DFT results

Bi$_3$S$_5$ (space group P2$_1$/m) by r2SCAN+rVV10 -> ρ 6.68 g/cm³, ΔE vs. competing phases 15 meV/atom, cohesion energy 3.29 eV per atom
Mo$_3$InN$_5$ (space group P3m1) by DFT (r2SCAN) -> ρ 7.90 g/cm³, ΔE vs. competing phases 43 meV/atom, cohesion energy 5.22 eV per atom, total density of states (TDOS) at E$_F$ 0.11 per eV per atom
ScGe$_3$As$_5$ (space group P3m1) by r2SCAN+rVV10 -> volume per atom 22.6 A^3/atom
Ba$_3$P$_2$F$_4$ (space group C222$_1$) by DFT (r2SCAN) -> ρ 4.32 g/cm³, ΔE vs. competing phases 30 meV/atom, cohesion energy 4.91 eV per atom